Calculated properties

According to DFT (r2SCAN), rhombohedral Ca₃Bi₂Te₆ (space group R3̄m, No. 166) has a density of 5.71 g/cm³, an energy above competing phases of 15 meV/atom and a cohesive energy of 3.38 eV/atom.